DFT results

crystal & space group & method & remark & result \\
\hline
SmAlO3 & Pnma & hybrid DFT (HSE06) & 4f levels left out & computed E$_g$^dir 6.37 eV; computed electronic band gap E$_g$ with SOC included 6.33 eV \\
ZrCu$_2$Se$_3$ & #12 & hybrid DFT (HSE06) & - & computed E$_g$^dir 1.42 eV; computed electronic band gap E$_g$ with SOC included 1.14 eV; crystallographic density D$_x$ 5.87 g/cm3; energy relative to the most stable decomposition products -29 meV atom⁻¹ \\
Sr$_3$Y(BO$_3$)$_3$ (BOYS) & #148 & hybrid DFT (HSE06) & - & computed E$_g$^dir 6.47 eV; computed electronic band gap E$_g$ with SOC included 6.44 eV \\
Rb$_2$TiO$_3$ (rubidium metatitanate) & #64 & hybrid DFT (HSE06) & - & computed E$_g$^dir 5.64 eV \\